{"formula": "ZrCl4/α-Al2O3(0001), hydroxylated (terminal OH: 5.1 nm⁻², bridging OH: 5.1 nm⁻²)", "case": "molecular adsorbate, areal density 0.73 nm⁻²", "xc": "r2SCAN+rVV10", "remark": "a bond of the surface opens", "shortest bond from adsorbate Zr to surface O [Å]": 2.32, "shortest hydrogen bond (O-H···Cl, from the surface's H to the acceptor) [Å]": 2.18, "largest change in Zr-Cl bond length on adsorption [Å]": 0.146}